DFT (PBEsol) predicts that triclinic HgZn3Ba8As2P6 (space group P1, no. 1) has a mixing energy relative to Ba4Hg2AsP3 and Ba4Zn2AsP3 in the P1 structure of 3.336 meV/atom.

TM gives orthorhombic SnAu(1 0 0) surface (space group Pnma, no. 62) (thickness t = 4.3 Å) an electronic DOS in a window of about ±0.2 eV centered on the Fermi energy of 0.506 states/eV per atom.